Compound; Space group; Functional; Result
tetragonal Au3 Ba2 Ge1 Zn4; P-4m2, tetragonal; DFT-r2SCAN; bulk elastic modulus 64 GPa
monoclinic Cu1 O16 P4 V3; Pm, monoclinic; r2SCAN+U; "energy above the hull (EAH) 38 meV per atom; theoretical density 3.60 g/cm^3"
tetragonal Ag2 Al1 Au4 Ba2; I4/mmm, tetragonal; DFT-r2SCAN; resistivity–mean free path product along the worst axis 25.9 ×10⁻¹⁶ Ω m²
hexagonal Ca5 La1; P-6m2, hexagonal; DFT-r2SCAN; average Bader charge of La -1.48 e
orthorhombic Al1 O1 Sc3; Cmcm, orthorhombic; DFT-r2SCAN; "average Bader charge of Sc 1.23 e; average Bader charge of Al -2.12 e; average Bader charge of O -1.56 e"
cubic F6 K2 Ni1 Zn1; Fm-3m, cubic; r2SCAN+U; "occupation n_3p per K atom 6.0; occupied K 3p band centre relative to the VBM -10.98 eV; occupation n_3d per Zn atom 10; occupied Zn 3d band centre relative to the VBM -3.59 eV; occupation n_3d per Ni atom 8.1; occupied Ni 3d band centre relative to the VBM -1.96 eV"
rhombohedral Ca1 O12 P3 Ta1 Ti1; R3c, rhombohedral; r2SCAN+U; "energy above the hull (EAH) 65 meV per atom; theoretical density 3.81 g/cm^3; formation energy per atom including spin-orbit coupling -2.877 eV atom⁻¹"
tetragonal Au1 Nb1 Zr6; I4/mmm, tetragonal; DFT-r2SCAN; volume 21.5 Å3/atom
tetragonal As2 Sc1 Y2; P4/mbm, tetragonal; DFT-r2SCAN; "electric field gradient Vzz at As 1.26 ×10²¹ V/m²; asymmetry parameter of the electric field gradient at As 0.90; As NQCC (absolute value) 9.45 MHz; highest zero-field quadrupole resonance frequency of the As nuclei 5.32 MHz"
Pr2Br5; P21/m; r2SCAN+rVV10; net moment of the non-4f electrons 0.00 μB per formula unit
cubic Ni1 Pt1 Rh1 Sn1; F-43m, cubic; DFT-r2SCAN; "Im ε_inter at ħω = 0.5 eV 55; Im ε_inter at ħω = 0.75 eV 40; Im ε_inter at ħω = 1 eV 28; Im ε_inter at ħω = 1.25 eV 23; Im ε_inter at ħω = 1.5 eV 16; Im ε_inter at ħω = 2 eV 18"
CsNpSe3; Pm-3m; r2SCAN+rVV10; "magnetization 0.14 T; spin polarization at the Fermi level 100 %"
ZrIn3; I4/mmm; DFT-r2SCAN; "optical dielectric constant (real part, 633 nm) 19; imaginary permittivity ε″ at 633 nm 31"
orthorhombic Ga1 Pt1 Sc1 Si1; Amm2, orthorhombic; DFT-r2SCAN; "R at λ = 450 nm 52 %; R at λ = 550 nm 53 %; R at λ = 633 nm 55 %; R at λ = 650 nm 55 %"
cubic Au1 Zn1; P213, cubic; DFT-r2SCAN; "occupation n_5d per Au atom 9.8; occupied Au 5d band center relative to the Fermi level -4.99 eV; occupation n_3d per Zn atom 10; occupied Zn 3d band center relative to the Fermi level -7.65 eV"
cubic Co1 Fe1 Ti2; Fm-3m, cubic; r2SCAN + spin-orbit coupling; spin-only saturation magnetization μ₀M_s 0.22 T
tetragonal Fe3 Ni1; I4/mmm, tetragonal; DFT-r2SCAN; "resistivity–mean free path product along the worst axis 8.96 ×10⁻¹⁶ Ω m²; transport spin polarization Pt 63 %"
cubic F8 Mg1 Mn3; Pm-3m, cubic; r2SCAN+U; "average Bader charge of Mg 1.82 e; average Bader charge of Mn 1.67 e; average Bader charge of F -0.85 e"
orthorhombic Ag5 Au6 Ga1; Cmmm, orthorhombic; DFT-r2SCAN; "free-carrier plasma energy without interband screening 7.04 eV; smallest principal Drude plasma energy ħω_p 6.80 eV; localized surface plasmon resonance quality factor −ε1/ε2 at 633 nm 3.2; solar absorptance of an opaque sample 19 %; visible transmittance T_vis at a film thickness of 10 nm 48 %; width of the hyperbolic region 0.00 eV"
monoclinic Cs3 F6 K2 Rb1; C2/m, monoclinic; DFT-HSE06; "theoretical direct band gap 7.61 eV; theoretical Eg^SOC 7.58 eV"
trigonal Cs1 F6 Na1 Pu1; P-31c, trigonal; r2SCAN+U; "occupation n_5p per Cs atom 6.0; occupied Cs 5p band centre relative to the VBM -5.84 eV; occupation n_6d per Pu atom 1.1; occupied Pu 6d band centre relative to the VBM -3.63 eV; occupation n_5f per Pu atom 4.6; occupied Pu 5f band centre relative to the VBM -1.14 eV"
rhombohedral Ba1 Ca1 Cl1 P1; R3m, rhombohedral; r2SCAN+rVV10 shifted to the HSE06 gap; "refractive index perpendicular to the c axis at 589 nm 2.73; real part of the refractive index for E ∥ c at 589 nm 2.55"
monoclinic Ca2 Ge2 Pt3; C2/m, monoclinic; DFT-r2SCAN; "width of the hyperbolic region 0.00 eV; mean imaginary part of the interband dielectric function from 800 to 2500 nm 37"
Ba3Bi4O12; Im-3m; DFT-r2SCAN; "occupation n_2p per O atom 5.1; occupied O 2p band center relative to the Fermi level -2.92 eV"